First-principles data

formula; symmetry; case; method; remark; result
1T-SiTe₂; -; uniaxially strained by +1% along [112̄0]; rVV10; -; "Fermi velocity averaged over the Fermi surface 4.912 10⁵ m/s; ΔE vs. the undeformed cell 0.371 meV atom⁻¹; σ (uniaxial, tension positive) 0.383 GPa"
In3Ga; Pm-3m; -; BEEF-vdW; doubtful; Fermi velocity averaged over the Fermi surface 9.339 10⁵ m/s